{"compound": "Ba₈CuAu₃", "space_group": "#166", "system": "Mössbauer hyperfine parameters of 197Au", "method": "r2SCAN+rVV10", "quadrupole splitting (Au) [mm/s]": 0.28, "field gradient Vzz (Au) [×10²¹ V/m²]": 2.68, "field gradient's asymmetry (Au)": 0.05}
{"compound": "Fe₂IrPd₂Pt₂", "space_group": "#12", "system": "Mössbauer hyperfine parameters of 193Ir", "method": "r²SCAN", "quadrupole splitting (Ir) [mm/s]": -0.45, "field gradient Vzz (Ir) [×10²¹ V/m²]": -2.76, "field gradient's asymmetry (Ir)": 0.65}
{"compound": "SrMgAu₂In", "space_group": "#119", "system": "Mössbauer hyperfine parameters of 197Au", "method": "r²SCAN", "quadrupole splitting (Au) [mm/s]": 2.10, "field gradient Vzz (Au) [×10²¹ V/m²]": 17.7, "field gradient's asymmetry (Au)": 0.89}
{"compound": "LaYAu₂Si₂", "space_group": "#164", "system": "Mössbauer hyperfine parameters of 197Au", "method": "r²SCAN", "quadrupole splitting (Au) [mm/s]": 4.56, "field gradient Vzz (Au) [×10²¹ V/m²]": 43.0, "field gradient's asymmetry (Au)": 0.00}
{"compound": "Ta2Nb5Ir", "space_group": "I4/mmm", "system": "193Ir Mössbauer spectrum", "method": "r²SCAN", "quadrupole splitting (Ir) [mm/s]": 1.39, "field gradient Vzz (Ir) [×10²¹ V/m²]": 9.00, "field gradient's asymmetry (Ir)": 0.00}
{"compound": "K₄AuICl₂", "space_group": "#10", "system": "Mössbauer hyperfine parameters of 197Au", "method": "r2SCAN+rVV10", "quadrupole splitting (Au) [mm/s]": 0.44, "field gradient Vzz (Au) [×10²¹ V/m²]": 4.13, "field gradient's asymmetry (Au)": 0.30}
{"compound": "Au₂ZnGa₂", "space_group": "#164", "system": "Mössbauer hyperfine parameters of 197Au", "method": "r²SCAN", "quadrupole splitting (Au) [mm/s]": 0.46, "field gradient Vzz (Au) [×10²¹ V/m²]": 4.32, "field gradient's asymmetry (Au)": 0.00}
{"compound": "Fr₅AuPoO₂", "space_group": "#123", "system": "Mössbauer hyperfine parameters of 197Au", "method": "r2SCAN+rVV10", "quadrupole splitting (Au) [mm/s]": -6.50, "field gradient Vzz (Au) [×10²¹ V/m²]": -61.3, "field gradient's asymmetry (Au)": 0.00}